| Crystal | System | Theory | Remark | Harmonic wavenumber [cm-1] |
|---|---|---|---|---|
| α-cristobalite SiO<sub>2</sub>(101) slab bearing 4.9 single silanols (≡Si-OH) per square nanometer of surface | band of the O-H stretch of hydrogen-bonded OH bonded to Si (one mode per cell) at the reacting site after the step Zn-O-H* + Hf(NMe2)4 → Zn-O-Hf(NMe2)3* + HNMe2 (earlier: ZnMe2 binds at O-H and loses Me as CH4, then H2O replaces the grafted group's Me with OH, releasing CH4), lateral cell size 1.6 nm² | PBEsol | such values missed their lab check in r2SCAN+rVV10; the product may have lower forms | 2504 |
| otherwise hydrogen-terminated Si(111) surface | band of the antisymmetric Si-H stretch of SiH3 bonded to Si (one mode per cell) at the reacting site after the step Si2H6(g) → Si2H5* + H* (at two neighbouring top atoms (bare Si and bare Si)), lateral cell size 1.2 nm² | rev-vdW-DF2 | the product may have lower forms | 2155 |
| a-InGaZnO<sub>4</sub> (6.9 OH/nm²) | band of the antisymmetric N-C stretch of CH2 bonded to C and N (mixed with the rock of CH3 bonded to C; one mode per cell) at the reacting site before the step O-SiH2(NEt2)* + H2O → O-SiH2(OH)* + HNEt2 (earlier: SiH2(NEt2)2 binds at O-H and loses NEt2 as HNEt2), lateral cell size 1.2 nm² | PBEsol | such values missed their lab check in r2SCAN+rVV10; one small patch, and a learned potential made the glass | 1165 |
| bare Ir(111) | band of the umbrella of CH3 bonded to O (one mode per cell) at the reacting site before the step OMe* + H* → MeOH (earlier: MeOH dissociates at a bond to H), 1.0 nm² cell | r2SCAN+rVV10 | such values missed their lab check in r2SCAN+rVV10 | 1416 |